Computed values

When Mg2GaPN4 (Pc, no. 7) (temperature: 300) is calculated with derived from AMSET without the carriers' screening of phonons (r2SCAN's bands fitted to HSE06's, with spin-orbit coupling), and from the phonons' Boltzmann equation (r2SCAN), the maximum n-type thermoelectric figure of merit at 600 K (κL scaled from 300 K) is 0.0083. We ran derived from AMSET without the carriers' screening of phonons (r2SCAN's bands fitted to HSE06's, with spin-orbit coupling), and from the phonons' Boltzmann equation (r2SCAN+rVV10) on YCuTe2 (P2/m, no. 10) and found that its maximum n-type thermoelectric figure of merit at 600 K (κL scaled from 300 K) is 0.291. When LaRhSe3 (Pnma, no. 62) is calculated with derived from AMSET without the carriers' screening of phonons (r2SCAN's bands fitted to HSE06's, with spin-orbit coupling), and from the phonons' Boltzmann equation (r2SCAN+rVV10), the maximum n-type thermoelectric figure of merit at 600 K (κL scaled from 300 K) is 0.689. When ordered CuIn0.5Al0.5S2 (I-4, no. 82) is calculated with derived from AMSET without the carriers' screening of phonons (r2SCAN's bands fitted to HSE06's, with spin-orbit coupling), and from the phonons' Boltzmann equation (r2SCAN), the maximum n-type thermoelectric figure of merit at 600 K (κL scaled from 300 K) is 0.107.